LaAg2In (space group Fm-3m) (+3% biaxial strain in the (110) plane) was studied in DFT (r2SCAN), where its ρ_calc equals 8.129 g/cc, its avg. NN distance r_NN equals 3.058 Å, its shortest In nearest-neighbour distance equals 3.030 Å, its maximum distance from In to its first-shell neighbors equals 3.266 Å and its (110) out-of-plane strain equals -3.162 %.
Al2PAs (space group P3m1) (under uniaxial strain of -3% in the [0001] direction) was studied in GFN1-xTB (tight binding), where its volume per atom equals 21.1 Å^3/atom.
Within DFT (PBE), BaSrZr2O6 (space group P4/mmm) is found to have a volume per atom of 14.9 Å^3/atom.
Within DFT (LDA), Al2Ge4O11 (space group P-1) (+1% uniaxial deformation along [010], cell otherwise fixed) is found to have a calculated smallest direct gap of 2.200 eV.
Zn8S5Se3 (space group P3m1) (under uniaxial strain of +2% in the [1-100] direction) was studied in DFT (r2SCAN), where its electron effective mass equals 0.17 m0.
SnSSe (space group P-3m1) (+0.5% biaxial strain in the (0001) plane) was studied in DFT (LDA) (remark: doubtful), where its harmonic mean of the directional hole effective masses equals 0.538 m0.
Within optB88-vdW, GeC3O8 (space group C2) is found to have a volume per atom of 9.0 Å^3/atom.
cubic lead(II) titanate was studied in PBEsol+U, where its harmonic mean of the directional hole effective masses equals 0.427 m0.